Computed values

DFT (r2SCAN) run on orthorhombic ThAl [Pnma, No. 62] (remark: the magnetic order is undecided) finished: magnetic moment = 0.2 μB per atom